DFT results

According to r2SCAN+rVV10, Ba2BiSb2 (Immm, orthorhombic) has a share of sunlight that a flat surface absorbs of 54 %, a plasmonic quality −ε1/ε2 at 633 nm of 0.00, a reflectance at 633 nm of 47 %, a transmittance of daylight through a film 10 nm thick of 36 %, a contrast of the reflectance between polarisations at 633 nm of 36 points and a ratio of the second-greatest to the greatest of the three principal plasma energies of 0.51.
According to r²SCAN, MnP-type PtGe (Pnma) has a share of sunlight that a flat surface absorbs of 46 %, a plasmonic quality −ε1/ε2 at 800 nm of 0.00, a reflectance at 800 nm of 49 %, a transmittance of daylight through a film 10 nm thick of 21 %, a contrast of the reflectance between polarisations at 800 nm of 11 points and a ratio of the second-greatest to the greatest of the three principal plasma energies of 0.88.
According to r²SCAN, Li2CuSn2 (I41/amd, tetragonal) has a share of sunlight that a flat surface absorbs of 43 %, a plasmonic quality −ε1/ε2 at 633 nm of 0.00, a reflectance at 633 nm of 27 %, a transmittance of daylight through a film 10 nm thick of 43 %, a contrast of the reflectance between polarisations at 633 nm of 4 points and a ratio of the second-greatest to the greatest of the three principal plasma energies of 1.
At the r²SCAN level, SrPb2Sn (P4/mmm, tetragonal) shows a share of sunlight that a flat surface absorbs of 18 %, a plasmonic quality −ε1/ε2 at 532 nm of 1.91, a reflectance at 532 nm of 82 %, a transmittance of daylight through a film 10 nm thick of 22 % and a contrast of the reflectance between polarisations at 532 nm of 2 points.